DFT results

When phenol adsorbed on Si(100)-(2×1), with one H on each dimer atom (0.85 intact molecules per nm²) is calculated with r2SCAN+rVV10, the shortest non-bonded adsorbate H to surface H distance is 1.99 Å.